Calculated properties

COS/NiAl(110) adsorption system with a bare substrate, not dissociated, surface concentration 1.08E14 cm-2; rev-vdW-DF2 (remark: at best metastable, as a reacted form is lower in r2SCAN+rVV10); shortest bond from adsorbate C to surface Ni 1.91 Å
CH3C adsorbed on Ni-terminated δ-Ni2Si(100) (axes b < a < c); rev-vdW-DF2; shortest bond from adsorbate C to surface Ni 1.89 Å; shortest bond from adsorbate C to surface Si 1.90 Å; C-C bond length within the adsorbate 1.50 Å; longest C-H bond length within the adsorbate 1.16 Å
adsorbed C2 on Ni(111); rev-vdW-DF2; shortest bond from adsorbate C to surface Ni 1.84 Å; C-C bond length within the adsorbate 1.34 Å